DFT results

regular Si-O bond near the interface of nitrided SiO2 on 4H-SiC(11-20), 0.7 Å into the amorphous SiO2 from interface 1, total charge 0, reaction: Si-O + HF → Si-F + H-O | r²SCAN (remark: one path at one site in one model; an end point may not be fully relaxed; only H's modes are counted, with one too many at the saddle; not checked against measurements) | change in forward barrier height due to zero-point energy, for hydrogen: -0.068 eV | change in forward barrier height due to zero-point energy, deuterated: -0.048 eV | ZPVE correction to the reverse reaction barrier with H: -0.084 eV | ZPE(transition state) − ZPE(final state) for deuterium: -0.060 eV | ΔZPE of reaction for H: 0.016 eV | zero-point vibrational energy (ZPVE) correction to the energy of reaction, deuterium case: 0.012 eV
Al at the coincidence-type interphase boundary between (111)-oriented Cu and (0001)-oriented, Ta-terminated trigonal Ta2N, area per solute 0.72 nm², supercell with 13:9 surface cells, rotation angle 13.9°, in-plane strains in Ta2N of -1.2% and -1.2% | RPBE (remark: not checked against measurements; an idealized interface, with no sites tried inside the Ta2N) | impurity segregation energy from substitutional solution in bulk copper, energetically most favourable site (negative if bound): -0.11 eV
a-HfO2 with a surface OH coverage of 6.7 per nm², bis(ethylcyclopentadienyl)ruthenium adsorbed on a full inhibitor layer of butanethiol (bound by BuSH + OH* → C4H9S* + H2O; 3.3 per nm²), less one molecule per cell,, surface cell area 1.19 nm² | r²SCAN+rVV10 (remark: one patch of a glass that a learned potential made) | shortest Ru–H distance between the molecule and the surface (Ru in the molecule, H in the surface): 2.86 angstrom | height of the precursor Ru atom above the topmost heavy atom of the undisturbed layer: 0.0 angstrom | net charge of the adsorbed molecule by Bader charge analysis: 0.02 e
hydroxylated (101) surface of α-cristobalite SiO2, 4.9 OH nm⁻², all single silanols, reaction O-HfCl3* + OH → O-HfCl2(OH)* + Cl (ligand's substitution by a radical; following O-H* + HfCl4 → O-HfCl3* + HCl; the grafted Hf is bonded to one O and one OH of the surface), 1.63 nm² supercell | transition-state theory on HSE06-D3(BJ)//r²SCAN+rVV10 (remark: not checked against measurements; a lower path may exist; an electron probably moves on adsorption; the products lie above the transition state; the saddle may be that of another motion; the surface has already gained unpaired spins) | log10 k (s⁻¹) for barrier crossing from the adsorbed state, 100 °C: 4.3 | log10 k (s⁻¹) for barrier crossing from the adsorbed state, 200 °C: 5.9 | log10 k (s⁻¹) for barrier crossing from the adsorbed state, 300 °C: 7.0 | log10 k (s⁻¹) for barrier crossing from the adsorbed state, 400 °C: 7.7
elementary step AlH(CH2CHCH2)* → AlH* + CH2CHCH2* on NiAl(110) with mixed Al/Ni termination | rev-vdW-DF2 (remark: this method puts whole depositions too far uphill) | reaction energy E_rxn, non-interacting separate adsorbates: 0.33 eV
perovskite LaYO3, stress-free, space group Pnma, pseudocubic axes a ≤ b ≤ c, single domain at 0 K and fixed strain | LDA | static κ along the a axis: 29.5 | total (electronic + ionic) dielectric constant along b: 29.5 | static permittivity ε_c: 56.2
bare TiN(100), surface N atom (bonded to 5 Ti, and to Zr of the adsorbate; 0.2 Å above the adsorbate-free surface's top heavy atom) beside intact adsorbed ZrCp(NMe2)3, coverage 0.86 per nm² | PBEsol ΔSCF on r²SCAN+rVV10 geometries (remark: its lab check passed, but had no case like this) | N 1s core-level binding energy (CLBE, Fermi-level reference, aligned to one measured peak): 397.52 eV | N 1s chemical shift referenced to the substrate's own N 1s line: 0.09 eV
diamond (C), Ir_{C}, most favourable atomic arrangement for each defect charge | DD-r²SCAN | relaxation volume of the defect with charge +1, electron chemical potential at the VBM: 13.3 Å3 | relaxation volume at charge +1, Fermi level at the bottom of the conduction band: 14.1 Å3 | ∂E^f/∂ε_biax, (001) plane, tensile ε > 0, q = +1, E_F = VBM: -694 meV/% | formation energy strain slope, uniaxial tension ∥ [110], q = +1, E_F − E_VBM = 0: -343 meV/%
amorphous InGaZnO4, O atom (neighbours Ga at 1.86 Å (which has 4 O), Zn at 1.97 Å (3 O), In at 2.06 Å (5 O); 2.23 Å from the defect) at an O vacancy (charge 0; the missing O was bonded to 2 Ga and 1 Zn; nearest metals In at 2.1 Å, Zn at 2.1 Å, Ga at 2.2 Å, Ga at 2.9 Å and In at 3.2 Å) | HSE06 ΔSCF on r²SCAN geometries (remark: not checked against measurements; a learned potential made the glass) | O 1s core-level binding energy shift relative to the O average in the defect-free film: 0.12 eV
(3 OH + H2O)/AlN(0001) with one adsorbate atop every surface Al, band of the bend of OH bonded to Al (mixed with the Al-O stretch of OH bonded to Al; torsion of OH2 bonded to Al; the lower in wavenumber of 2 such; 7 modes per cell), 1.0 nm² surface cell | r²SCAN+rVV10 (remark: not checked against measurements; the slab has an unscreened polarization field; noisy force constants) | out-of-plane IR intensity per cell: 360 km/mol
pristine RuAl(110), O atom (bonded to 2 Al and 2 Ru of the surface; one of 2 alike) of reacted O2 (split into 2 × O (on Al and Ru)), 1.00 nm⁻² coverage | RPBE ΔSCF on r²SCAN+rVV10 geometries (remark: not checked against measurements; other products may be lower) | XPS chemical shift of O 1s vs. O bonded to 2 H in H2O(g) (adsorbate-free surface work function added): -5.57 eV
SiMe(OMe)3 adsorbed on hydroxylated α-Al2O3(0001), with 15.3 bridging OH per nm², non-dissociative adsorption, θ = 0.73 nm⁻² | r²SCAN+rVV10 | deformation energy of the surface: 0.05 eV | E_def(adsorbate): 0.03 eV | adsorbate-surface interaction energy E_int at the adsorbed geometry: -0.94 eV | nonlocal correlation contribution to the adsorption energy (dispersion): -0.41 eV
Mo(110) with a terrace Br density of 3.6 per nm², etch step *MoBr + *Br → MoBr2(g) (the Mo is an adatom, and takes Br from the terrace), 1.12 nm² supercell | RPBE//r²SCAN+rVV10 (remark: not checked against measurements) | ΔE_rxn (to adsorbed products): -0.22 eV
Σ37 (610)[001] symmetric tilt grain boundary in fcc Ag | r²SCAN | maximum interstitial hole radius (hole center to nearest nucleus): 2.34 angstrom
HCHO adsorbed on bare Rh(111), coverage 1.01 per nm², intact | r²SCAN+rVV10 | Bader charge on the adsorbate (net, positive for electron loss): -0.46 e | change in work function on adsorption (ΔΦ): -0.19 eV
BAs (F-43m), coherent twin boundary on (111), a rotation twin, under 3% tensile strain along the plane's normal, counting the work against that constant stress | PBEsol on r²SCAN geometries | fault-induced potential step ΔV (electron potential energy), crossing towards the cation face: -0.016 eV
Si(100)-2×1:H, with a single H on every dimer atom, reaction PCl3 → PCl2* + Cl*, 1.18 nm² supercell, gas pressure 10 Pa | transition-state theory on r²SCAN+rVV10 (remark: this method missed its lab check on sticking probabilities; with estimated vibrations) | log10 of the forward prefactor in s⁻¹ at 250 °C, with the adsorbed state as the initial state: 11.7 | lg(k/s⁻¹) for the reaction starting from the adsorbed state, 250 °C: -2.5
CH4 on 4H-SiC(0001) terminated by one H atom per surface Si atom, non-dissociative adsorption, θ = 1.02 nm⁻² | RPBE-D3//r²SCAN+rVV10 (remark: not checked against measurements) | adsorption energy, negative when adsorption is favourable: -0.11 eV
CH3Cl* → CH3* + Cl* on the Ni/Si-terminated NiSi(010) surface (lattice parameters b < a < c) | RPBE//rev-vdW-DF2 (remark: not checked against measurements) | reaction energy E_rxn, non-interacting separate adsorbates: -1.89 eV
free-standing (101) slab of nonpolar orthorhombic (Pbcn) ZrO2 with 8 cation layers, Miller indices referred to a 5.0 × 5.6 × 5.2 Å cell, 2 H2O adsorbed per 41 Å² surface cell on each side | r²SCAN+rVV10 (remark: not checked against measurements; the Pbcn crystal isn't quite a minimum; it may have no barrier to the lower form; only metastable) | average metal–OH bond length of surface μ_3-OH: 2.31 angstrom | average Bader charge of surface OH bonded to 3 cations: -0.70 e
oxygen-doped wurtzite Al0.75Sc0.25N (6.25% of the anion sites) with 2.08% compensating cation vacancies, film orientation (0001), +2% biaxial strain, Al35Sc12N45O3 simulation cell, one quasi-random structure | r²SCAN+rVV10 | effective coordination number of Al: 4.0 | mean bond length around Al: 1.910 angstrom | effective coordination number of Sc: 4.1 | mean bond length around Sc: 2.094 angstrom | effective coordination number of N: 3.8 | mean bond length around N: 1.944 angstrom
dissociation of adsorbed CH3CCHC(CH2)O into adsorbed CH3CCHCCH2 and O on the Al/Co-terminated CoAl(110) surface | rev-vdW-DF2 (remark: not checked against measurements) | reaction energy E_rxn, non-interacting separate adsorbates: -0.65 eV
bare Ir(111), S atom (in F3S; bonded to 3 F, and to Ir of the surface) of reacted SF6 (split into F3S (on Ir) and 3 × F (on Ir)), coverage 0.98 per nm² | PBEsol ΔSCF on r²SCAN+rVV10 geometries (remark: its lab check passed, but had no case like this; other products may be lower) | S 2p3/2 core-level binding energy (CLBE, Fermi-level reference, aligned to one measured peak): 167.83 eV
gaseous (2,4-dimethylpentadienyl)(ethylcyclopentadienyl)ruthenium (Ru(EtCp)(dmpd)), C atom (bonded to 3 H and C; C-C 1.52 Å), isolated, in vacuum | r²SCAN on r²SCAN+rVV10 geometries | C Bader charge (ground state): 0.06 e | net Bader charge of the core-ionized carbon atom, core-hole charge included: -1.11 e